Computed values

When TaNi9Ga2 (P4/mmm, #123) is calculated with DFT (r2SCAN), the Im ε_inter at ħω = 0.5 eV is 33, the Im ε_inter at ħω = 0.75 eV is 46, the Im ε_inter at ħω = 1 eV is 56, the Im ε_inter at ħω = 1.25 eV is 65, the Im ε_inter at ħω = 1.5 eV is 63 and the Im ε_inter at ħω = 2 eV is 25.

When In3Te (R-3m, #166) is calculated with r2SCAN+rVV10, the theoretical E_g is 0.00 eV.

When LuWO4 (P2/c, #13) is calculated with hybrid DFT (HSE06), the max. abs. magnetic moment per W atom (within atomic spheres) is 0.38 Bohr magnetons.

We ran DFT (r2SCAN) on NiRuSb6 (C2/m, #12) and found that its EFG V_zz (Ni) is -2.11 ×10²¹ V/m², its EFG asymmetry parameter η at the Ni site is 0.46, its magnitude of the Ni quadrupole coupling constant is 8.25 MHz, its highest NQR transition frequency for Ni is 4.27 MHz, its EFG V_zz (Ru) is -2.41 ×10²¹ V/m² and its EFG asymmetry parameter η at the Ru site is 0.06.